Simulation summary

At the HSE06 at r²SCAN's lattice level, Nb on Hf's site next to interstitial N in monoclinic HfO2 (P21/c) (charge +2, C1 symmetry) shows a mean distance from N to 2 O neighbours (for the defect's N) of 1.430 Å. According to r2SCAN, a vacancy–N defect pair (V_La–N_O) in rhombohedral perovskite lanthanum aluminum oxide (charge +2, C1 symmetry) (remark: the structure may be metastable in r2SCAN; further local modes may be missing) has a mean distance from N to 2 O neighbours (for the defect's N) of 1.288 Å and a net spin moment of 0 μB. At the RPBE at r²SCAN's lattice level, N on O's site next to a vacancy of In in bixbyite In2O3 (Ia-3) (charge +4, C1 symmetry) (remark: further local modes may be missing) shows a mean distance from N to 2 O neighbours (for the defect's N) of 1.245 Å. According to PBEsol at r²SCAN's lattice, N on O's site next to a vacancy of In in InGaZnO4 (P2/m) (Ga and Zn ordered in rows, charge +4, C1 symmetry) (remark: the structure may be metastable in r2SCAN) has a mean distance from N to 2 O neighbours (for the defect's N) of 1.238 Å. At the r2SCAN level, a Na–N defect pair (Na_Mg–N_O) in magnesium monoxide (charge +3, C1 symmetry) shows a mean distance from N to 2 O neighbours (for the defect's N) of 1.396 Å and a net spin moment of 1 μB. According to HSE06 at r²SCAN's lattice, a N–Ga defect pair (N_O–Ga_Hf) in ordered Hf0.5Zr0.5O2 (Pc, monoclinic) (polar orthorhombic phase, Hf and Zr in alternate (001) planes, charge +2, at a 4-fold site of O, C1 symmetry) has a mean distance from N to 2 O neighbours (for the defect's N) of 1.428 Å. According to r2SCAN, N in an interstitial position (N_i) in monoclinic zirconium oxide (P2_1/c, monoclinic) (charge +1, C1 symmetry) has a mean distance from N to 2 O neighbours (for the defect's N) of 1.479 Å and a net spin moment of 0 μB.